Computed values

DFT-PBE run on MgCdZn2Se4 in Amm2 finished: electron effective mass = 0.13 electron masses